beta-Ga2O3 [C2/m], Li on Ga's site next to Si on Ga's site, in its lowest form at each charge
functional: DD-r2SCAN
remark: the supercell may bias an open shell's anisotropy; not checked against measurements
slope of the formation energy with tensile biaxial strain in the (001) plane (charge +1, Fermi level at the valence band top): 4 meV/%
slope of the formation energy with tensile strain under uniaxial stress along [100] (charge +1, Fermi level at the valence band top): -19 meV/%